DFT results

a mean-field microkinetic model on RPBE//rev-vdW-DF2 (worse than guessing on published processes) gives thermal ALD of Rh on Rh(211) from RhCp(CO)2, then H2O (doses: 10 Pa for 2 s then 100 Pa for 10 s, with 5 s purges) (remark: this model missed its lab check; every site acts as a step edge in the model; the precursor already loosens a ligand as it lands; the model has no sink for the precursor's carbon, so any that stays limits growth) a lowest temperature of the ALD window (scanned from 50 to 400 °C) of 300 °C. a mean-field microkinetic model on r2SCAN+rVV10//rev-vdW-DF2 (worse than guessing on published processes) predicts that thermal atomic layer deposition of MoSi₂ from MoBr₄ followed by SiH₄ on the Si-terminated (112) surface of tetragonal MoSi₂ (doses: 10 Pa for 2 s then 100 Pa for 10 s, with 5 s purges) (remark: this model missed its lab check; growth from the precursor alone may be false; some by-products' volatility is assumed; saturation is unsure, as dense layers rebuild the surface; a dose's limit may be the assumed depth at some temperatures) has a lowest temperature of the ALD window (scanned from 50 to 400 °C) of 325 °C. a mean-field microkinetic model on RPBE//rev-vdW-DF2 (worse than guessing on published processes) gives thermal ALD of ruthenium films on Ru(0001) from RuCl₄, with H₂ as the second reactant (doses: 10 Pa for 2 s then 100 Pa for 10 s, with 5 s purges) (remark: this model missed its lab check) a lowest temperature of the ALD window (scanned from 50 to 400 °C) of 200 °C and a highest temperature of the ALD window (scanned from 50 to 400 °C) of 400 °C. a mean-field microkinetic model on rev-vdW-DF2 (worse than guessing on published processes) gives three-step thermal ALD of Mo on the Mo(110) surface with sequential MoF₆, HI and H₂ exposures (doses: 10 Pa for 2 s then 100 Pa for 10 s then 100 Pa for 10 s, with 5 s purges) (remark: this model missed its lab check; rests on which adsorbates are assumed to crowd each other; the precursor may go on decomposing, so the real window may end far lower; the film may be impure; by-products leave only because the model's crowding weakens their binding) a lowest temperature of the ALD window (scanned from 50 to 400 °C) of 250 °C and a highest temperature of the ALD window (scanned from 50 to 400 °C) of 400 °C.